At the PBEsol level, cubic Ca$_{8}$Co (#225) (uniaxial strain ∥ [110]: -1.5%) (remark: doubtful) shows a density of states within about 0.2 eV of the Fermi energy of 0.781 states/eV per atom.
According to LDA, tetragonal CdPbTe$_{2}$ (#123) has a density of states within about 0.2 eV of the Fermi energy of 0.274 states/eV per atom and a mean magnitude of the group velocity on the Fermi surface of 5.025 10⁵ m/s.
At the r²SCAN+SOC level, trigonal CrCl$_{6}$ (#162) shows a density of states within about 0.2 eV of the Fermi energy of 0.856 states/eV per atom, a maximum local spin moment of 2.274 Bohr magnetons and a maximum absolute local orbital moment of 0.019 Bohr magnetons.
According to SOGGA11, rhombohedral TaMoCo$_{3}$Cu (#160) has a density of states within about 0.2 eV of the Fermi energy of 1.724 states/eV per atom, a spin polarization P close to the Fermi level of -18.01 % and a maximum local spin moment of 0.535 Bohr magnetons.
According to r²SCAN+D4, rhombohedral CaCu$_{2}$In (#166) has a density of states within about 0.2 eV of the Fermi energy of 0.387 states/eV per atom and a mean magnitude of the group velocity on the Fermi surface of 7.973 10⁵ m/s.
At the rMS-RPBEl level, trigonal Co$_{2}$Al$_{3}$ (#164) shows a density of states within about 0.2 eV of the Fermi energy of 0.785 states/eV per atom.
At the PBEsol level, hexagonal yttrium monotelluride (#187) shows a density of states within about 0.2 eV of the Fermi energy of 1.324 states/eV per atom and a mean magnitude of the group velocity on the Fermi surface of 2.716 10⁵ m/s.
According to HSE06, trigonal Ir$_{7}$RhNi$_{2}$ (#156) has a density of states within about 0.2 eV of the Fermi energy of 0.872 states/eV per atom.
At the MS-PBEl level, cubic Hf$_{6}$MoSi (#200) shows a density of states within about 0.2 eV of the Fermi energy of 1.603 states/eV per atom.
At the LDA level, tetragonal SbTeO (#139) shows a density of states within about 0.2 eV of the Fermi energy of 0.231 states/eV per atom.
At the TASK level, hexagonal Nb$_{2}$MoSe$_{4}$Te$_{2}$ (#187) shows a density of states within about 0.2 eV of the Fermi energy of 0.721 states/eV per atom.
According to PBEsol, monoclinic MnAu$_{3}$Ga (#11) (ferromagnetic (010) planes stacked antiferromagnetically) has a density of states within about 0.2 eV of the Fermi energy of 0.343 states/eV per atom, a maximum local spin moment of 3.913 Bohr magnetons and an E − E$_{FM}$ (FM-initialized reference) of 16.86 meV per Mn atom.
At the r²SCAN+SOC level, orthorhombic Mo$_{3}$Ru$_{3}$AgAl (#25) shows a density of states within about 0.2 eV of the Fermi energy of 0.903 states/eV per atom.
According to LDA, rhombohedral PtAuSn$_{6}$ (#148) has a density of states within about 0.2 eV of the Fermi energy of 0.424 states/eV per atom.
According to PBEsol, tetragonal CeCoSi (#129) (uniaxial strain ∥ [001]: +0.75%) (remark: doubtful) has a density of states within about 0.2 eV of the Fermi energy of 1.623 states/eV per atom.
At the SOGGA level, Pt8Li (I4/mmm) (on the lattice of Pt8Cu) shows a density of states within about 0.2 eV of the Fermi energy of 1.006 states/eV per atom.
According to HSE06, orthorhombic LaCoIr (#74) (under an applied pressure of 20 GPa) has a density of states within about 0.2 eV of the Fermi energy of 0.287 states/eV per atom.
According to optB88-vdW, rhombohedral chromium diboride (#166) (biaxial ε$_{∥}$ = -1.2%, (10$\bar{1}$0) plane) has a density of states within about 0.2 eV of the Fermi energy of 0.408 states/eV per atom.
At the WC level, hexagonal HfNiAl (#189) shows a density of states within about 0.2 eV of the Fermi energy of 0.415 states/eV per atom.
According to SOGGA11, monoclinic CoNi$_{5}$ (#10) (biaxial ε$_{∥}$ = +1%, (100) plane) has a density of states within about 0.2 eV of the Fermi energy of 1.672 states/eV per atom, a spin polarization P close to the Fermi level of -77.95 %, a maximum local spin moment of 1.770 Bohr magnetons, an energy relative to the unstrained structure of 0.830 meV per atom and a mean in-plane stress σ$_{∥}$ (positive = tensile) of 3.005 GPa.
According to optB88-vdW, tetragonal NbRuIr$_{2}$ (#123) has a density of states within about 0.2 eV of the Fermi energy of 0.700 states/eV per atom, a mean magnitude of the group velocity on the Fermi surface of 5.188 10⁵ m/s, a polycrystalline Poisson's ratio ν (Hill average) of 0.266, a polycrystalline P-wave velocity of 5.787 km s⁻¹, a polycrystalline shear wave velocity of 3.268 km s⁻¹ and a Debye temperature from elastic constants of 438.7 K.
According to r2SCAN, rhombohedral V$_{4}$W (#166) (under an applied pressure of 4.5 GPa) has a density of states within about 0.2 eV of the Fermi energy of 1.349 states/eV per atom.
According to optPBE-vdW, orthorhombic NbWRuNi$_{5}$ (#25) (biaxial ε$_{∥}$ = -3%, (001) plane) has a density of states within about 0.2 eV of the Fermi energy of 1.184 states/eV per atom.
According to PBEsol, tetragonal Ti$_{2}$CoPd (#123) has a density of states within about 0.2 eV of the Fermi energy of 1.185 states/eV per atom, a mean magnitude of the group velocity on the Fermi surface of 2.256 10⁵ m/s, a G$_{H}$ of 46.06 GPa, an E$_{Hill}$ of 127.5 GPa, an elastic constant C$_{11}$ of 244.5 GPa and an elastic constant C$_{12}$ of 128.0 GPa.
At the LDA level, orthorhombic Tl$_{2}$Pd$_{3}$Se$_{4}$ (#69) (same cell size and shape as Tl$_{2}$Ni$_{3}$Se$_{4}$) shows a density of states within about 0.2 eV of the Fermi energy of 0.220 states/eV per atom.
According to AM05, Pd5ZnBi (P4/mmm) (+3% biaxial strain in the (001) plane) (remark: doubtful) has a density of states within about 0.2 eV of the Fermi energy of 0.618 states/eV per atom.
At the SG4 level, rhombohedral WTa$_{2}$Si$_{2}$C$_{5}$ (#160) shows a density of states within about 0.2 eV of the Fermi energy of 0.386 states/eV per atom.
According to LDA, TaAlGe (I4mm) has a density of states within about 0.2 eV of the Fermi energy of 0.839 states/eV per atom and a mean magnitude of the group velocity on the Fermi surface of 3.549 10⁵ m/s.
At the AM05 level, hexagonal Mo$_{2}$Ga$_{2}$C (#194) shows a density of states within about 0.2 eV of the Fermi energy of 0.413 states/eV per atom.
At the vdW-DF3-opt2 level, orthorhombic NiTe$_{5}$ (#65) (remark: doubtful) shows a density of states within about 0.2 eV of the Fermi energy of 0.518 states/eV per atom.
Measurements on unstrained FePt3 (Pm-3m) find an ordered moment of 3.3 μB (for Fe). At the HSE06 level, tetragonal FePt$_{3}$ (#139) ((001) biaxial strain, ε$_{∥}$ = +1.5%, ε$_{⊥}$ = 0) shows a density of states within about 0.2 eV of the Fermi energy of 0.575 states/eV per atom, a spin polarization P close to the Fermi level of -40.05 %, a maximum local spin moment of 3.759 Bohr magnetons, an energy relative to the unstrained structure of 10.15 meV per atom and a mean in-plane stress σ$_{∥}$ (positive = tensile) of 7.106 GPa.
According to WC, cubic CeSn (#221) has a density of states within about 0.2 eV of the Fermi energy of 3.808 states/eV per atom, a mean magnitude of the group velocity on the Fermi surface of 1.092 10⁵ m/s, a spin polarization P close to the Fermi level of 69.32 % and a maximum local spin moment of 0.920 Bohr magnetons.